| Formula | System | Method | Remark | Smallest Sb-Ti spacing around the Sb solute [angstrom] | Smallest Sb-Ta spacing around the Sb solute [angstrom] | Smallest Sb-Si spacing around the Sb solute [angstrom] | QTAIM charge of the Sb solute [e] | Site volume of the Sb solute from Voronoi tessellation [Å3] |
|---|---|---|---|---|---|---|---|---|
| Sb substituting for Si at the coincidence interface of C54 TiSi$_{2}$(001) with bcc Ta(110) | most stable site, one solute atom per 1.18 nm², matched at 6:15 surface cells, rotated by 10.7°, Ta strained by 1.6% and 0.2%, with a the shortest axis and c the longest | r²SCAN | an idealized interface, with no sites tried inside the Ta | 2.74 | 2.76 | 2.87 | -0.82 | 17.8 |